[PBEsol+DMFT] GaFe4W2V [Pmmm]: largest lasting moment of a d shell in the paramagnet = 1.462 μB, largest instantaneous moment of a d shell = 2.118 μB
[HISS] Mn2Ti3Hf(110) surface [P4/mmm], 8.5 Å film (remark: doubtful: it includes the strain energy of another functional's geometry): surface energy = 2.5 J/m²